Simulation summary

PET-OMat-S (machine-learned potential) run on Zr4SiC2P (space group P-6m2, #187), (11-20) slab, 6.7 Å film finished: E_surf = 1.75 J/m²
HISS run on YHOSe (space group P21/m), (010) surface, 11.8 Å film (remark: doubtful: it includes the strain energy of another functional's geometry) finished: E_surf = 0.68 J/m²
vdW-DF2 run on MoPt3Ni3 (space group P63/m, #176), (0001) slab, 10.7 Å film (remark: doubtful: it includes the strain energy of another functional's geometry) finished: E_surf = 1.09 J/m²
HSE run on Au3Ag4 (space group Immm, #71), (010) slab, 10.2 Å film (remark: doubtful: it includes the strain energy of another functional's geometry) finished: E_surf = 0.92 J/m²
GGA-PBEsol run on Rh6NiAl5 (space group Cmmm, #65), (010) slab, 6.3 Å film finished: E_surf = 2.25 J/m²
MS0 run on TaIrO4 (space group C2/m, #12), (100) slab, 17.8 Å film (remark: doubtful: it includes the strain energy of another functional's geometry) finished: E_surf = 1.62 J/m²
r²SCAN run on Ca3Zn (space group Pnma, #62), (100) slab, 7.9 Å film finished: E_surf = 0.56 J/m²
r²SCAN run on CsLiSeO4 (space group F-43m), (110) surface, 14.4 Å film finished: E_surf = 0.32 J/m²
r²SCAN run on Mg6Sn5Bi (space group Immm, #71), (001) slab, 7.2 Å film finished: E_surf = 0.51 J/m²
r²SCAN run on Ca2Pd4InSn (space group P-3m1, #164), (10-10) slab, 11.8 Å film finished: E_surf = 1.18 J/m²
GGA-PBEsol run on Fe5Pt4Pd (space group P4/mmm), (110) surface, 3.8 Å film finished: E_surf = 2.39 J/m²
r²SCAN run on Pt5Cu (space group Cmmm), (010) surface, 17.4 Å film finished: E_surf = 1.93 J/m²
PET-MAD-S 1.6 (machine-learned potential) run on RbAuSe (space group Cmcm, #63), (100) slab, 10.1 Å film finished: E_surf = 0.21 J/m²
SCAN+rVV10 run on Sr5Ga2 (space group C2/c, #15), (001) slab, 12.1 Å film (remark: doubtful: it includes the strain energy of another functional's geometry) finished: E_surf = 0.65 J/m²
r²SCAN run on Zr3SnN (space group Cmcm, #63), (100) slab, 6.9 Å film finished: E_surf = 1.92 J/m²
MACE-MPA-0 (machine-learned potential) run on Rb2CuVS4 (space group Fddd, #70), (010) slab, 16.6 Å film finished: E_surf = 0.24 J/m²
HSE run on NiCu2Al (space group I4/mmm, #139), (100) slab, 7.0 Å film (remark: doubtful: it includes the strain energy of another functional's geometry) finished: E_surf = 1.75 J/m²
HSE run on CuZnGaSe3 (space group Cm, #8), (010) slab, 7.9 Å film finished: E_surf = 0.33 J/m²
PBEsol+SOC run on CoNi2Cu (space group P4/mmm), (110) surface, 3.5 Å film finished: E_surf = 2.47 J/m²
PET-MAD-S 1.6+D3(BJ) (machine-learned potential) run on Y2CF2 (space group P-3m1, #164), (11-20) slab, 10.9 Å film finished: E_surf = 1.73 J/m²
HSE run on HfNbTi3C5 (space group I4mm, #107), (110) slab, 8.8 Å film (remark: doubtful: it includes the strain energy of another functional's geometry) finished: E_surf = 1.67 J/m²
DFT-LDA run on TiFe2Al5 (space group I4/mmm), (100) surface, 9.8 Å film (remark: doubtful: it includes the strain energy of another functional's geometry) finished: E_surf = 2.15 J/m²
GGA-PBEsol run on BaMg2AgGa (space group I4mm, #107), (100) slab, 9.3 Å film finished: E_surf = 0.78 J/m²
GGA-PBEsol run on Ca4PtAu (space group C2/c, #15), (001) slab, 5.5 Å film finished: E_surf = 0.69 J/m²